Calculated properties

Formula  System  Functional  Remark  Result
TaCl5 adsorbed on Si(100)-(2×1) with one OH and one H per dimer, all OH on the same side of the row  coverage 0.85 per nm², intact  ωB97M-V//r²SCAN+rVV10  not checked against measurements  adsorption energy (negative if bound) -1.63 eV
clean (111) surface of copper  AlCl3 adsorbed on a full inhibitor layer of butanethiol (bound by BuSH → C4H9S* + ½ H2; 6.1 per nm²), less one molecule per cell,, 1.48 nm² cell  rev-vdW-DF2//r²SCAN+rVV10  not checked against measurements; the adsorbed precursor has a lower state, perhaps behind a barrier  molecular adsorption energy (negative if bound) -0.47 eV
OH-terminated amorphous SiO2 (4.1 OH nm⁻²)  band of the symmetric C-H stretch of CH3 bonded to C (one mode per cell) at the reacting site after the step O-H* + Si(nPr)(OMe)3 → O-Si(nPr)(OMe)2* + MeOH, 1.5 nm² cell  rev-vdW-DF2  one small patch, and a learned potential made the glass; the product may have lower forms  mean length of the stretching bonds 1.102 Å
4H-CSi  substitutional nitrogen on the carbon site paired with oxygen in an interstitial position, in its lowest form at each charge  r2SCAN  not checked against measurements  relaxation volume (charge +1, Fermi level at the valence band top) 7.1 Å³; relaxation volume (charge +1, Fermi level at the conduction band bottom) 7.5 Å³; slope of the formation energy with tensile biaxial strain in the (001) plane (charge +1, Fermi level at the valence band top) -330 meV/%; slope of the formation energy with tensile strain under uniaxial stress along [100] (charge +1, Fermi level at the valence band top, minimum over orientations) -204 meV/%; slope of the formation energy with tensile strain under uniaxial stress along [100] (charge +1, Fermi level at the valence band top, maximum over orientations) 13 meV/%
a-TiO2 with a surface OH coverage of 4.1 per nm²  trimethoxy(propyl)silane adsorbed, 1.46 nm² cell, gas at 10 Pa  transition-state theory on ωB97M-V//r²SCAN+rVV10  not checked against measurements; one patch of a glass that a learned potential made  log10 of the equilibrium fractional coverage by the intact molecule, ignoring reactions (250 °C) -3.5
clean RuAl(110)  surface Ru atom (bonded to 6 Al and 4 Ru, and to 2 C of the adsorbate; 0.2 Å above the adsorbate-free surface's top heavy atom) beside intact adsorbed tricarbonyl(1,3-cyclohexadiene)ruthenium, coverage 1.00 per nm²  r²SCAN ΔSCF on r²SCAN+rVV10 geometries  its lab check passed, but had no case like this  core-level Ru 3d5/2 binding-energy shift (relative to the substrate's own line) 0.58 eV; initial-state part of the Ru 3d5/2 shift (relative to the substrate's own line) 0.50 eV; final-state (screening) part of the Ru 3d5/2 shift (relative to the substrate's own line) 0.08 eV
hydroxylated monoclinic (-111) HfO2 with surface densities of 2.3 × 10¹⁴ cm⁻² terminal OH, 2.3 × 10¹⁴ cm⁻² bridging OH and 2.3 × 10¹⁴ cm⁻² H2O  reacted acetic acid (split into C2H3O2 (on Hf) and H (on O)), coverage 0.76 per nm²  r²SCAN on r²SCAN+rVV10 geometries  other products may be lower  shift of the vacuum level by the adsorbate (relative to the adsorbate-free surface) -0.16 eV
amorphous InGaZnO4 generated with a cooling rate of 270 K/ps  O atom (bonded to 2 In, 1 Ga and 1 Zn; 3.43 Å from the defect) at an O vacancy holding two H (charge 0; as two H on metals; the missing O was bonded to 1 In, 1 Ga and 2 Zn; nearest metals Ga at 1.9 Å, Zn at 2.1 Å, Zn at 3.1 Å, In at 3.3 Å and In at 3.4 Å)  HSE06 on r²SCAN geometries  such values missed their lab check; a learned potential made the glass; includes a lasting rearrangement of the glass  quadrupole coupling C_Q of ¹⁷O 3.02 MHz
initially bare Ru(0001), then modified (added H: 4.0 per nm²)  recoil ejection of H from the surface, kick along the outward normal to the H atom, which has 3 H-Ru bonds to the surface and is outermost, 0.76 nm² cell at 0 K  r2SCAN  this method missed its lab check on differences between elements' cohesive energies  frozen-atom removal energy (to take neutral H far away with every atom frozen) 3.02 eV
diamond-cubic Ge  sodium in an interstitial position  HSE06 + a hydrogenic model with r²SCAN's band mass  an unsure finite-size correction; a lower state may be missing; spin-orbit coupling matters here, and is left out; too shallow, from the light mass at Γ; this method missed its lab check  transition level above valence band (+1/0) 0.76 eV; transition level below conduction band (+1/0) 0.00 eV
oxidation of the Si–Ge bond in the SiGe cluster model Si(GeH3)(OH)2-GeH3 by HO2⁻ in water  3 further explicit waters, etchant at 1 mol/L, multistep oxidation  ωB97M-V/SMD//B3LYP-D4  this method missed its lab check  Gibbs energy of the reactant complex relative to the separated reactants (25 °C) -17.5 kJ/mol; Gibbs energy of the first transition state relative to the separated reactants (Si-O forms, 25 °C) 16.6 kJ/mol; Gibbs energy of the intermediate relative to the separated reactants (adduct, 25 °C) -6.3 kJ/mol; Gibbs energy of the second transition state relative to the separated reactants (Ge-O forms, Si-Ge breaks, O-O breaks and H transfer, 25 °C) 11.2 kJ/mol; Gibbs energy of the product complex relative to the separated reactants (25 °C) -475.7 kJ/mol
W/TiN/W sandwich with bcc (110) metal and a 11-plane, N-terminated B1 TiN(111) interlayer  listed from the bottom up, matched at 10:9:10 surface cells, strained by up to 1.3%, close-packed rows parallel  PBEsol  the same calculation in r2SCAN missed its lab check; an idealized interface  work of adhesion (between the TiN and the upper W) 5.39 J/m²